Simulation summary

1. Sr3SeS2 (P-3m1), hole carriers: r2SCAN + SOC Seebeck coefficient S at T = 600 K and doping concentration 1e+18 cm⁻³ 612 uV/K, Seebeck coefficient S at T = 600 K and doping concentration 1e+19 cm⁻³ 416 uV/K, Seebeck coefficient S at T = 600 K and doping concentration 1e+20 cm⁻³ 231 uV/K, Seebeck coefficient S at T = 600 K and doping concentration 1e+21 cm⁻³ 92 uV/K
2. Rb2AuBi (Cmcm): r2SCAN+rVV10 ω_max 155 cm^-1, zone-center wavenumber νLO of the highest longitudinal mode 155 cm^-1, mean vibrational frequency 66 cm^-1, Debye temperature θD from the average phonon frequency 126 K, largest gap in the phonon spectrum 25 cm^-1, energy of zero-point lattice vibrations 12.2 meV atom⁻¹
3. CdIn4Sb4Se (R3m), mobile electrons: HSE06 + SOC Seebeck coefficient S at T = 900 K and doping concentration 1e+18 cm⁻³ -103 uV/K, Seebeck coefficient S at T = 900 K and doping concentration 1e+19 cm⁻³ -110 uV/K
4. Ta3Sb (Pm-3n): r²SCAN √⟨u²⟩ per Cartesian component for Ta at 0 K 0.028 angstrom, √⟨u²⟩ per Cartesian component for Sb at 0 K 0.031 angstrom